First-principles data

1. diamond cubic Si (Fd-3m), Al on Si's site next to interstitial Cr, charge +1, spin 2, about Cs symmetry, nucleus: Si with 4 Si at 2.33 to 2.36 Å, 4.88 Å from the atom with the most spin: DD-PBE0 on HSE06 geometries (remark: the isotropic part lacks core polarization) ²⁹Si a_iso -6.62 MHz, ²⁹Si anisotropic HFCC A_aniso (A∥ = A_iso + 2A_aniso) -0.76 MHz
2. 4H-silicon carbide, magnesium incorporated on the silicon sublattice, 4H polytype, charge +1, spin 3/2, on the quasi-cubic site of Si, about C3v symmetry, nucleus: Si with 4 C at 1.86 to 1.88 Å, 1.86 Å from the atom with the most spin, mean of 6 alike: PBEsol on HSE06 geometries (remark: the isotropic part lacks core polarization) ²⁹Si a_iso 5.96 MHz, ²⁹Si anisotropic HFCC A_aniso (A∥ = A_iso + 2A_aniso) -0.36 MHz